| crystal | symmetry | case | functional | result |
|---|---|---|---|---|
| ZrTaTi2Si4 | Cmmm | -0.75% biaxial strain in the (001) plane | DFT-PBEsol | maximum first-shell bond length around tantalum 2.869 Å; strain component in the direction normal to (001) 0.882 % |
| orthorhombic Ta<sub>2</sub>O<sub>5</sub> (tantalum pentoxide) | Pmmn | -0.75% equibiaxial strain in (100) | DFT-PBE | maximum first-shell bond length around tantalum 2.207 Å; strain component in the direction normal to (100) 0.598 % |
| orthorhombic ZrTi<sub>2</sub>TaVN<sub>5</sub> | Imm2 | uniaxially strained by -3% along [001] | DFT-PBE | maximum first-shell bond length around tantalum 2.185 Å; average lateral strain 0.825 % |
| orthorhombic tantalum niobium nitride (Ta<sub>2</sub>NbN<sub>3</sub>) | Pmm2 | uniaxially strained by +3% along [010] | DFT-PBEsol | maximum first-shell bond length around tantalum 2.174 Å; average lateral strain -0.751 % |
| TiTaC2 | Pmmn | +1.6% uniaxial strain along [100] | DFT (r2SCAN) | maximum first-shell bond length around tantalum 2.240 Å; average lateral strain -0.311 % |
| TaMoN2 | Imm2 | -2.4% uniaxial strain along [010] | DFT-PBEsol | maximum first-shell bond length around tantalum 2.189 Å; average lateral strain 0.667 % |
| orthorhombic TiTaGe<sub>2</sub>Si<sub>2</sub> | F222 | -0.8% equibiaxial strain in (001) | DFT (LDA) | maximum first-shell bond length around tantalum 2.792 Å; strain component in the direction normal to (001) 0.362 % |
| WTa₂CN₂ | Amm2, orthorhombic | [010] axis strained uniaxially by -1.5% | DFT-PBE | maximum first-shell bond length around tantalum 2.184 Å; average lateral strain 0.407 % |
| orthorhombic ordered Ta<sub>0.5</sub>Nb<sub>0.5</sub>N | Ama2 | +0.8% equibiaxial strain in (100) | DFT-PBE | maximum first-shell bond length around tantalum 2.251 Å; strain component in the direction normal to (100) -0.274 % |
| monoclinic tantalum niobium nitride (Ta<sub>5</sub>NbN<sub>6</sub>) | Cm | +0.5% equibiaxial strain in (010) | DFT (r2SCAN) | maximum first-shell bond length around tantalum 2.175 Å; strain component in the direction normal to (010) -0.230 % |
| TaNb3N4 | Pmm2 | +1.5% uniaxial strain along [010] | DFT-PBE | maximum first-shell bond length around tantalum 2.242 Å; average lateral strain -0.261 % |
| orthorhombic KNaTaNbO<sub>6</sub> | Pmmm | -0.8% equibiaxial strain in (100) | DFT-PBEsol | maximum first-shell bond length around tantalum 1.989 Å; strain component in the direction normal to (100) 0.280 % |
| monoclinic intermetallic TiTaAl<sub>2</sub> | C2/m | uniaxially strained by -1.5% along [010] | DFT (r2SCAN) | maximum first-shell bond length around tantalum 2.882 Å |
| monoclinic TaNO | C2/m | uniaxially strained by -1.5% along [010] | DFT-PBEsol | maximum first-shell bond length around tantalum 2.331 Å; average lateral strain 0.459 % |
| orthorhombic hafnium tungsten tantalum oxide (Hf<sub>2</sub>WTaO<sub>8</sub>) | Cmmm | -1% equibiaxial strain in (001) | DFT (LDA) | maximum first-shell bond length around tantalum 2.035 Å; strain component in the direction normal to (001) 1.046 % |
| Ta2WMoSe8 | Pmm2 | +1.2% biaxial strain in the (010) plane | PBE+D3(BJ) | maximum first-shell bond length around tantalum 2.596 Å; strain component in the direction normal to (010) -0.522 % |